Calculated properties

With PW6B95-D3(BJ)//ωB97X-D3(BJ), we obtain for the gas-phase protolysis Sc(Me-amd)Cp2 + HI → Sc(Me-amd)CpI + CpH (Me-amd: N,N'-dimethylacetamidinate) (remark: the same calculation in ωB97M-V missed its lab check on transition metals' reaction enthalpies) a H(products) − H(reactants) at 298 K of -18.9 kJ/mol. Calculations on the protolysis of Rh(C4H6)Cp with CH3SH in the gas phase, yielding Rh(CH2CHCHCH2)(CH3S) + CpH with CCSD(T)//ωB97X-D3(BJ) (remark: the same calculation in ωB97M-V missed its lab check on transition metals' reaction enthalpies) yield a H(products) − H(reactants) at 298 K of 131.4 kJ/mol. Calculations on the gas-phase protolysis Ir(CH2CHCHCH2)Cp + CH3OH → Ir(CH2CHCHCH2)(CH3O) + CpH with r²SCAN-D4//ωB97X-D3(BJ) (remark: the same calculation in ωB97M-V missed its lab check on transition metals' reaction enthalpies) yield a H(products) − H(reactants) at 298 K of 152.5 kJ/mol. With ωB97M-V//ωB97X-D3(BJ), we obtain for the gas-phase oxidative addition of CH3OH to Ir(CH2CHCH2)(CO)3 to form IrH(CH2CHCH2)(CH3O)(CO)3 (remark: this method missed its lab check on transition metals' reaction enthalpies) a H(products) − H(reactants) at 298 K of 57.6 kJ/mol, a ΔG of reaction at 100 °C and 1 bar of 116.5 kJ/mol, a ΔG of reaction at 200 °C and 1 bar of 132.8 kJ/mol, a ΔG of reaction at 300 °C and 1 bar of 149.1 kJ/mol and a ΔG of reaction at 400 °C and 1 bar of 165.2 kJ/mol. Calculations on the gas-phase abstraction Rh(Me-amd)(CO)2 + NH2 → Rh(CH3NC(CH3)NCH2)(CO)2 + NH3 (Me-amd: N,N'-dimethylacetamidinate) with PBE0-D3(BJ)//ωB97X-D3(BJ) (remark: the same calculation in ωB97M-V missed its lab check on transition metals' reaction enthalpies) yield a H(products) − H(reactants) at 298 K of -91.3 kJ/mol. With CCSD(T)//ωB97X-D3(BJ), we obtain for the insertion reaction Ga(CH3)3 + SiHCl → Ga(SiHClCH3)(CH3)2 in the gas phase a H(products) − H(reactants) at 298 K of -209.1 kJ/mol. With PW6B95-D3(BJ)//ωB97X-D3(BJ), we obtain for the homogeneous gas reaction in which WH3Cl2 and BH3 swap ligands to yield WH4Cl and BH2Cl (remark: not checked against measurements; strong spin-orbit coupling is left out) a H(products) − H(reactants) at 298 K of 54.0 kJ/mol. Calculations on the gas-phase oxidative addition TaHCp2 + HF → TaH2Cp2F with PW6B95-D3(BJ)//ωB97X-D3(BJ) (remark: the same calculation in ωB97M-V missed its lab check on transition metals' reaction enthalpies; strong spin-orbit coupling is left out) yield a H(products) − H(reactants) at 298 K of -186.2 kJ/mol. Calculations on the homogeneous gas reaction in which IrCl3 and SiH2I2 swap ligands to yield IrCl2I and SiH2ClI with r²SCAN-D4//ωB97X-D3(BJ) (remark: not checked against measurements; strong spin-orbit coupling is left out) yield a H(products) − H(reactants) at 298 K of -65.7 kJ/mol. Calculations on the gas-phase protolysis Ru(Me-amd)2(CO)2 + HCOOH → Ru(Me-amd)(HCOO)(CO)2 + HMe-amd (HMe-amd: N,N'-dimethylacetamidine, Me-amd: N,N'-dimethylacetamidinate) with PBE0-D3(BJ)//ωB97X-D3(BJ) (remark: the same calculation in ωB97M-V missed its lab check on transition metals' reaction enthalpies) yield a H(products) − H(reactants) at 298 K of 11.4 kJ/mol. With PW6B95-D3(BJ)//ωB97X-D3(BJ), we obtain for the gas-phase protolysis MoOF4 + (CH3)3CNH2 → MoO((CH3)3CNH)F3 + HF (remark: the same calculation in ωB97M-V missed its lab check on transition metals' reaction enthalpies) a H(products) − H(reactants) at 298 K of 1.6 kJ/mol. With r²SCAN-D4//ωB97X-D3(BJ), we obtain for the gas-phase reaction Rh(C2H4)2(acac) + CH3OH → RhH(C2H4)2(CH3O)(acac) (acac: acetylacetonate) (remark: the same calculation in ωB97M-V missed its lab check on transition metals' reaction enthalpies) a H(products) − H(reactants) at 298 K of 64.8 kJ/mol.